Calculated properties

Crystal  Functional  Remark  Harmonic free energy of adsorption at 10 Pa and 200 °C [eV]  Harmonic free energy of adsorption at 10 Pa and 300 °C [eV]  Harmonic free energy of adsorption at 10 Pa and 400 °C [eV]
CF2CCHC(CF2)OH on Al/Cu-terminated θ-CuAl2(101)  RPBE//rev-vdW-DF2  the same calculation in rev-vdW-DF2 missed its lab check on binding energies  0.60  0.91  1.22
AlH2Cp adsorbed on Al/Cu-terminated η2-CuAl(001) (axes b < c < a)  optB88-vdW//rev-vdW-DF2  the same calculation in rev-vdW-DF2 missed its lab check on binding energies  -0.83  -0.56  -0.29
NiCp(NO) adsorbed on Al-terminated Ni2Al3(10-11)  rev-vdW-DF2  this method missed its lab check on binding energies; some starts fell apart, so it may be short-lived  -1.95  -1.68  -1.41
CH3CH(CH3)NCHCH3 adsorbed on the Al-terminated NiAl(100) surface  RPBE//rev-vdW-DF2  the same calculation in rev-vdW-DF2 missed its lab check on binding energies  0.33  0.62  0.91
HfCpCl3 adsorbed on Si-terminated HfSi(210) (axes b < c < a)  rev-vdW-DF2  this method missed its lab check on binding energies  -0.85  -0.55  -0.25
CH3CH2CH2N(CH3)CH3 on (010)-oriented NiSi with a mixed Ni/Si terminating layer (crystal axes chosen so that b < a < c)  r2SCAN+rVV10//rev-vdW-DF2  the same calculation in rev-vdW-DF2 missed its lab check on binding energies  -0.11  0.17  0.45
CHCCHCHCCH/Rh(100) adsorption system  RPBE//rev-vdW-DF2  the same calculation in rev-vdW-DF2 missed its lab check on binding energies  -3.14  -2.80  -2.46
CH3F(ads) on RuAl(110) with Al/Ru termination  rev-vdW-DF2  this method missed its lab check on binding energies  0.75  0.95  1.14